First-principles data

Compound, Symmetry, Method, Electron effective mass m* [m0]
HfTeCl2, "R3m, no. 160", DFT-PBEsol, 0.57